Al$_3$Hf$_2$Sc$_2$ in P6/mmm; PET-MAD-S 1.6 (machine-learned potential); modulus of rigidity (Hill average): 61.87 GPa; Hill-averaged Young's modulus: 147.5 GPa; elastic stiffness c11: 174.3 GPa; elastic stiffness c12: 33.76 GPa; elastic stiffness c13: 41.60 GPa; elastic stiffness c33: 137.6 GPa
ZrHf$_3$N$_2$ in Amm2; SevenNet-l3i5 (machine-learned potential); modulus of rigidity (Hill average): 57.36 GPa; Hill-averaged Young's modulus: 155.2 GPa
wurtzite indium monophosphide; PBEsol; modulus of rigidity (Hill average): 31.94 GPa; Hill-averaged Young's modulus: 82.60 GPa; energy difference ΔE with respect to the zincblende phase: 5.37 meV per atom [measured: InP (F-43m): shear modulus = 34 GPa; InP (zincblende, F-43m): Young's modulus = 92 GPa (single crystal, 300 K, any direction within (111) plane, derived from measured elastic constants, ultrasound velocity)]
NiPtFe$_6$ in P4/mmm; PET-OMat-S (machine-learned potential) (remark: doubtful: it relaxed to a cell whose proportions differ from the given one's by over 8%); modulus of rigidity (Hill average): 49.08 GPa; Hill-averaged Young's modulus: 131.4 GPa; elastic stiffness c11: 187.9 GPa; elastic stiffness c12: 84.93 GPa; elastic stiffness c13: 129.2 GPa; elastic stiffness c33: 159.5 GPa